formula; symmetry; method; real part of the dielectric constant at a wavelength of 633 nm; Im(ε) at 633 nm
Au2PdCa4; R-3m; r²SCAN; -5.4; 8.4
Bi4Rh2Ba3; C2/m; r2SCAN+rVV10; 1.4; 14
Al3Zn4La2Si; P-4m2; r²SCAN; -1.2; 28
Cu2ScYAs4; P4mm; r²SCAN; 2.7; 14
Bi2La2O7; Fd-3m; r²SCAN; 5.1; 0.04
AgZrSc2; Imm2; r²SCAN; -2.4; 21
Ga3Au5Ba2; P-4m2; r²SCAN; -11; 17
CoYP; P6_3/mmc; r²SCAN; -4.9; 11